First-principles data

Within rev-vdW-DF2, SiH4 adsorbed on Rh(111) precovered with 11.9 F per nm² (1.01 nm² cell) (remark: it may split as it lands) is found to have a shortest H-Rh distance (adsorbate H, surface Rh) of 1.71 Å and a r_max(Si–H), adsorbate-internal bonds of 1.60 Å.